DFT results

We ran r²SCAN+rVV10 on PtGeSeS2 (space group C2/m, #12) (temp. 300 K) and found that its median group velocity vg of the heat carriers in the direction of maximum thermal conductivity is 2.6 km s⁻¹ and its κ-weighted median phonon lifetime for transport along the most conductive direction is 30 ps.
We ran DFT-r2SCAN on EuBi2O4I (space group P4/mmm, #123) (temp. 600 K) and found that its median group velocity vg of the heat carriers in the direction of maximum thermal conductivity is 1.7 km s⁻¹ and its κ-weighted median phonon lifetime for transport along the most conductive direction is 4.2 ps.
We ran r²SCAN+rVV10 on high-pressure monoclinic NbS3 (temp. 300 K) and found that its median speed of heat-carrying phonons along the lowest-κ direction is 1.7 km s⁻¹ and its κ-weighted median phonon lifetime for transport along the least conductive direction is 54 ps.
We ran r²SCAN+U on NiPdGaF6 (space group C2/c, #15) (temp. 300 K) and found that its median speed of heat-carrying phonons along the lowest-κ direction is 1.1 km s⁻¹ and its κ-weighted median phonon lifetime for transport along the least conductive direction is 9.6 ps.
We ran DFT-r2SCAN on Ca2PtRhO6 (space group C2/m, #12) (temp. 600 K) and found that its median speed of heat-carrying phonons along the lowest-κ direction is 2.3 km s⁻¹ and its κ-weighted median phonon lifetime for transport along the least conductive direction is 9.2 ps.
We ran r²SCAN+U on BaNiO2 (space group Cmcm) (at 300 K) and found that its median group velocity vg of the heat carriers in the direction of maximum thermal conductivity is 3.6 km s⁻¹ and its κ-weighted median phonon lifetime for transport along the most conductive direction is 2.2 ps.
When NaSnN (space group P63mc, #186) (temp. 600 K) is calculated with r²SCAN+rVV10, the median speed of heat-carrying phonons along the lowest-κ direction is 2.5 km s⁻¹ and the κ-weighted median phonon lifetime for transport along the least conductive direction is 13 ps.
When RbGeIO6 (space group P312, #149) (temp. 600 K) is calculated with DFT-r2SCAN, the median group velocity vg of the heat carriers in the direction of maximum thermal conductivity is 2.2 km s⁻¹ and the κ-weighted median phonon lifetime for transport along the most conductive direction is 2.2 ps.
We ran DFT-r2SCAN on KBaB5O9 (space group P21/c, #14) (temp. 300 K) and found that its median group velocity vg of the heat carriers in the direction of maximum thermal conductivity is 1.9 km s⁻¹ and its κ-weighted median phonon lifetime for transport along the most conductive direction is 4.4 ps.
We ran r²SCAN+rVV10 on Ba2Ca2Sb2O (space group I4/mmm) (at 600 K) and found that its median group velocity vg of the heat carriers in the direction of maximum thermal conductivity is 2.1 km s⁻¹ and its κ-weighted median phonon lifetime for transport along the most conductive direction is 5.7 ps.
When AgP15 (space group P-1) (at 300 K) is calculated with r²SCAN+rVV10, the median speed of heat-carrying phonons along the lowest-κ direction is 1.4 km s⁻¹ and the κ-weighted median phonon lifetime for transport along the least conductive direction is 23 ps.
We ran DFT-r2SCAN on jeppeite (K2Ti6O13) (space group C2/m) (at 300 K) and found that its median group velocity vg of the heat carriers in the direction of maximum thermal conductivity is 2.6 km s⁻¹ and its κ-weighted median phonon lifetime for transport along the most conductive direction is 3.2 ps.
When Sc4Te5Se (space group C2/m) (at 300 K) is calculated with r²SCAN+rVV10, the median group velocity vg of the heat carriers in the direction of maximum thermal conductivity is 1.3 km s⁻¹ and the κ-weighted median phonon lifetime for transport along the most conductive direction is 13 ps.
We ran r²SCAN+rVV10 on Sr2ZnAsP (space group Cmc21, #36) (temp. 300 K) and found that its median group velocity vg of the heat carriers in the direction of maximum thermal conductivity is 1.6 km s⁻¹ and its κ-weighted median phonon lifetime for transport along the most conductive direction is 2.6 ps.
We ran r²SCAN+rVV10 on Cs2NaScP2 (space group Ibam, #72) (temp. 300 K) and found that its median group velocity vg of the heat carriers in the direction of maximum thermal conductivity is 1.6 km s⁻¹ and its κ-weighted median phonon lifetime for transport along the most conductive direction is 6.3 ps.
When PdSO4 (space group C2/c, #15) (temp. 300 K) is calculated with DFT-r2SCAN, the median speed of heat-carrying phonons along the lowest-κ direction is 1.7 km s⁻¹ and the κ-weighted median phonon lifetime for transport along the least conductive direction is 13 ps.